Compound  Space group  Case  Functional  Remark  Result  experimental value
orthorhombic NbMnIrNi  No. 47  -  DFT (PBEsol)  -  bulk elastic modulus 226 GPa  -
tetragonal Ni2B  No. 140  -  optB88-vdW  -  D(E) averaged from about 0.2 eV below to about 0.2 eV above EF 0.606 states/eV per atom  -
orthorhombic Zr2Zn3Si  No. 25  -  DFT (PBEsol)  -  average volume per atom 16 Å³/atom  -
tetragonal Mg3BN3  No. 123  (001) plane strained biaxially by +1.5%  DFT (r2SCAN)  without LO-TO splitting  top zone-centre optical mode 1767 cm^-1  -
orthorhombic Fe2Pd  No. 65  -  vdW-DF2  -  magnetic moment 1.9 μ_B/atom  -
orthorhombic Nb2MoIn9  No. 69  -  PET-OMat-S (machine-learned potential)  -  enthalpy of formation 0.2 eV per atom  -
tetragonal AuAg2Sn  No. 123  -  N12  -  lowest optical phonon frequency at Γ (imaginary shown as negative) 73.90 cm^-1  -
rhombohedral Al3B2As5  No. 160  (10-10) plane strained biaxially by +1.2%  PET-OMat-S (machine-learned potential)  -  average volume per atom 20 Å³/atom  -
La4Zr4BiPb3  I4mm  -  DFT (r2SCAN)  -  enthalpy of formation -0.6 eV per atom  -
Ba3PbZr2O9  P-3m1  -  hybrid DFT (HSE06)  doubtful  directionally averaged hole effective mass (harmonic mean) 1.180 m0  -
Cd4SnTe5  I4/mmm  -  MACE-MPA-0 (machine-learned potential)  without LO-TO splitting  top zone-centre optical mode 99 cm^-1  -
La6N4TeS  C2/m  -  hybrid DFT (HSE06)  -  enthalpy of formation -1.6 eV per atom  -
cubic Pt6CuSb  No. 225  -  DFT (PBEsol)  -  aggregate compressional wave velocity VP 4.191 km/s; polycrystalline shear wave velocity 1.859 km/s; elastic Debye temperature θD 251.8 K  -
monoclinic SnTiO3  No. 11  -  DFT (PBEsol)  doubtful: two programs disagree under PBEsol  direction-averaged lattice contribution to the thermal conductivity at 300 K 3.103 W/(m·K); orientation-averaged phonon thermal conductivity at 300 K for isotopically pure material 3.119 W/(m·K)  -
delafossite AgInO2  R-3m  +1% uniaxial strain along [11-20]  DFT (r2SCAN)  -  energy difference ΔE with respect to the unstrained lattice 0.653 meV per atom; σ (uniaxial, tension positive) 1.377 GPa  -
orthorhombic WVO4  No. 44  -  optB86b-vdW  -  calculated band gap Eg 0.0 eV  -
trigonal PbGe4C  No. 156  -  DFT-LDA  -  lowest optical phonon frequency at Γ (imaginary shown as negative) 29.11 cm^-1  -
8H-SiC  -  under 2.5 GPa  DFT (r2SCAN)  -  lowest optical phonon frequency at Γ (imaginary shown as negative) 115.4 cm^-1; direction-averaged lattice contribution to the thermal conductivity at 300 K 368.0 W/(m·K); κph(300 K) perpendicular to the c axis 415.2 W/(m·K); lattice thermal conductivity parallel to c (300 K) 273.6 W/(m·K); orientation-averaged phonon thermal conductivity at 300 K for isotopically pure material 419.6 W/(m·K)  SiC (4H, P63mc) at ambient pressure: thermal conductivity 345 W/(m K) (single crystal, along c, 300 K, semi-insulating); SiC (hexagonal α, P63mc) at ambient pressure: thermal conductivity 490 W/(m K) (single crystal, in the basal plane, 298 K); SiC (phase not stated) at ambient pressure: thermal conductivity 5 W/(cm K) (approximate)
In2BNP2  Cm  -1.5% uniaxial strain along [001]  optPBE-vdW  -  calculated band gap Eg 0.0 eV  -
triclinic Y2Cl2I3Br  No. 1  -  HSE06+D3(BJ)  doubtful  CBM effective mass 1.04 m0  -
tetragonal BaCoNiP2  No. 119  -  hybrid DFT (HSE06)  without LO-TO splitting  top zone-centre optical mode 337 cm^-1  -
Sr3SiO5  P-43m  -  hybrid DFT (HSE06)  -  calculated band gap Eg 4.5 eV  -
FeCoB  Ima2  -  DFT (r2SCAN)  -  magnetic moment 1.2 μ_B/atom  -
LiCo2GaS4  I-42m  -  SCAN+rVV10  -  magnetic moment 0.0 μ_B/atom  -
rhombohedral In3As2  No. 166  -  hybrid DFT (HSE06)  -  lowest optical phonon frequency at Γ (imaginary shown as negative) 53.20 cm^-1  -
monoclinic CsRbIn2Cl6  No. 8  -  DFT (PBEsol)  -  density ρ 3.018 g cm⁻³; mean nearest-neighbor separation 2.621 Å; cell length b 8.791 Å; cell parameter along the c axis 5.951 Å; lattice angle β of the conventional cell 112.7 degrees; average Cl-site bond length (first coordination sphere) 2.436 Å  -
orthorhombic MgCdZn2S4  No. 38  -  DFT (r2SCAN)  -  CBM effective mass 0.22 m0  -
monoclinic Be2Zn2Se3S  No. 8  -  r²SCAN+D3(BJ)-ATM  -  average ε∞ 5.798; static refractive index n(0) averaged over directions 2.408  -
trigonal CsRb2At3  No. 164  -  DSH  -  calculated band gap Eg 5.5 eV  -
monoclinic Be3ZnSeTe3  No. 6  (100) plane strained biaxially by -1%  hybrid DFT (HSE06)  -  calculated band gap Eg 2.2 eV  -
orthorhombic InS  No. 58  (010) plane strained biaxially by -1.5%  DD-r²SCANH  doubtful: the result may owe much to the strain of another method's geometry  calculated band gap Eg 2.3 eV  unstrained InS (β, orthorhombic, Pnnm): band gap 2.07 eV (indirect)
cubic NbOsSb  No. 216  -  DFT (PBEsol)  -  Hill-averaged shear modulus GH 75.39 GPa; isotropic Young's modulus in the Voigt–Reuss–Hill (VRH) scheme 200.7 GPa; elastic stiffness coefficient c11 296.0 GPa; elastic stiffness coefficient c12 148.8 GPa; elastic stiffness coefficient c44 76.59 GPa  -